Computed values

## Sb8Te3Se2S7 (Pm)
DFT-LDA results
remark: doubtful: it includes the strain energy of another functional's geometry
mixing energy relative to Sb8Se5S7 and Sb8Te5S7 in the Pm structure: 1.164 meV/atom

## monoclinic Sb8TeSe4S7 (Pm, No. 6)
r2SCAN+rVV10 results
remark: doubtful: it includes the strain energy of another functional's geometry
mixing energy relative to Sb8Se5S7 and Sb8Te5S7 in the Pm structure: 1.816 meV/atom